interstitial H at the coincidence interface of tetragonal MoSi2(110) with O-terminated α-quartz SiO2(0001), one solute atom per 1.59 nm², matched at 9:7 surface cells, rotated by 19°, SiO2 strained by 4.4% and 4%
functional: DFT-r2SCAN
remark: not checked against measurements; an idealized interface, with no sites tried inside the SiO2; the partner has distorted; the conductor would break within itself first; the fracture surfaces are metastable; the bare oxygen-rich face may have a lower form
ΔEFS of an interstitial solute, bulk MoSi2 site to MoSi2 fracture surface (negative if bound): -1.90 eV